DFT results

PBEsol run on Fr2N2Br (C2/m, monoclinic), (010) slab, d_slab = 9.9 Å finished: N(E) within ~0.2 eV of E_F = 0.740 states/eV per atom
HSEsol run on NbV4Mn5 (P4/mmm, tetragonal), (101) slab, d_slab = 5.6 Å finished: N(E) within ~0.2 eV of E_F = 0.475 states/eV per atom
vdW-DF run on La2CoPtGe4 (Amm2, orthorhombic), (110) slab, d_slab = 7.6 Å finished: N(E) within ~0.2 eV of E_F = 0.640 states/eV per atom, spin polarization near E_F = -9.60 %, maximum spin magnetic moment on a single atom = 0.724 μB
HSE06 run on La2AgF8 (C2/m, monoclinic), (010) slab, d_slab = 16.9 Å finished: N(E) within ~0.2 eV of E_F = 0.409 states/eV per atom
PBEsol run on Ba2Mg2Ga (C2/c) finished: N(E) within ~0.2 eV of E_F = 0.692 states/eV per atom, Hill shear modulus = 12.70 GPa, polycrystalline Young's modulus (Hill) = 32.28 GPa, Hill-averaged Poisson ratio = 0.271, polycrystalline longitudinal sound velocity = 3.179 km/s, shear sound speed (polycrystalline) = 1.781 km/s
r2SCAN run on Au3Sn2Ge2 (C2/m, monoclinic), (001) slab, d_slab = 12.5 Å finished: N(E) within ~0.2 eV of E_F = 0.423 states/eV per atom
PBEsol run on PdCuGa (I4mm, tetragonal), (100) slab, d_slab = 7.7 Å finished: N(E) within ~0.2 eV of E_F = 0.501 states/eV per atom
MS1 run on Nb2Mo3 (P4/mmm) finished: N(E) within ~0.2 eV of E_F = 0.592 states/eV per atom
BLYP run on Sr2Au (Pnnm, orthorhombic), (001) slab, d_slab = 11.2 Å finished: N(E) within ~0.2 eV of E_F = 0.610 states/eV per atom
vdW-DF-cx run on Hf3Pt2PdZnIn2 (Amm2, orthorhombic), (010) slab, d_slab = 6.4 Å finished: N(E) within ~0.2 eV of E_F = 1.069 states/eV per atom
PBEsol run on Co2CuSn4 (R-3m, rhombohedral) finished: N(E) within ~0.2 eV of E_F = 0.542 states/eV per atom
optB86b-vdW+SOC run on Np2Se5 (P42/nmc, tetragonal), (001) slab, d_slab = 5.2 Å finished: N(E) within ~0.2 eV of E_F = 1.838 states/eV per atom, max. abs. orbital moment on a single atom = 3.213 μB
PBEsol run on MgZn2-type CaCd2, (10-10) slab, d_slab = 5.1 Å (remark: doubtful) finished: N(E) within ~0.2 eV of E_F = 0.727 states/eV per atom
r2SCAN run on Li2UN2 (P-3m1, trigonal) finished: N(E) within ~0.2 eV of E_F = 0.248 states/eV per atom, spin polarization near E_F = 99.12 %, maximum spin magnetic moment on a single atom = 1.938 μB
r2SCAN run on PtCuAl (F-43m, cubic), (110) slab, d_slab = 6.1 Å finished: N(E) within ~0.2 eV of E_F = 0.294 states/eV per atom
HSE06 run on Ca3Ni2Sn4 (C2/m) finished: N(E) within ~0.2 eV of E_F = 0.397 states/eV per atom
vdW-DF3-opt2 run on BaRuP (P4/nmm), (101) surface, 14.9 Å film finished: N(E) within ~0.2 eV of E_F = 0.681 states/eV per atom
HSE12 run on CoPt2Pd (R-3m, rhombohedral), (11-20) slab, d_slab = 8.1 Å finished: N(E) within ~0.2 eV of E_F = 0.229 states/eV per atom, spin polarization near E_F = -17.19 %, maximum spin magnetic moment on a single atom = 2.545 μB
PBEsol run on HfPdIn (P-62m, hexagonal), (10-10) slab, d_slab = 6.6 Å finished: N(E) within ~0.2 eV of E_F = 1.014 states/eV per atom
r2SCAN run on RhSb (Pnma, orthorhombic) finished: N(E) within ~0.2 eV of E_F = 0.384 states/eV per atom
PBEsol run on WIr, slab model of the (110) surface, ~8 Å thick ({100} of the parent cubic lattice), outermost Ir replaced by Co finished: N(E) within ~0.2 eV of E_F = 1.140 states/eV per atom, spin polarization near E_F = -10.01 %, maximum spin magnetic moment on a single atom = 0.353 μB
r2SCAN run on HfNi2Si2 (P4/nmm) finished: N(E) within ~0.2 eV of E_F = 0.403 states/eV per atom
HISS run on SnPtGe (F-43m, cubic), (110) slab, d_slab = 6.6 Å (remark: doubtful) finished: N(E) within ~0.2 eV of E_F = 0.339 states/eV per atom
HISS run on Au2GaSb (I-42d) finished: N(E) within ~0.2 eV of E_F = 0.336 states/eV per atom